{"compound": "monoclinic HfO2", "space_group": "P21/c", "system": "Si on Hf's site next to Ta on Hf's site", "method": "HSE06 hybrid DFT", "defect magnetic moment μ in the q = +2 state [μ_B]": 1, "defect magnetic moment μ in the q = +1 state [μ_B]": 0, "defect magnetic moment μ in the q = 0 state [μ_B]": 1, "defect magnetic moment μ in the q = -1 state [μ_B]": 0}